Ba4Sr4Ca5 (space group I4/m, no. 87), (101) surface plane, 16.5 Å slab by PBEsol → calculated band gap 0.00 eV
LiO2 (space group Pbca, no. 61), (001) surface plane, 3.7 Å slab by PBEsol+D3(BJ) → calculated band gap 0.70 eV
CoSe (space group R-3m, no. 166), 2D form, 2-layer stack by rMS-RPBEl → calculated band gap 0.00 eV
V8Mo4Cr (space group C2/m, no. 12), (100) surface plane, 8.5 Å slab by WC → calculated band gap 0.00 eV